{"formula": "low-density amorphous InGaZnO4 (5.24 g/cm³)", "case": "O atom (bonded to 2 Ga and 1 Zn at 1.81 to 2.01 Å), defect-free, quenched sample 8", "xc": "LAK on r2SCAN geometries", "remark": "such values missed their lab check; a learned potential made the glass", "oxygen-17 quadrupolar coupling C_Q [MHz]": 4.49}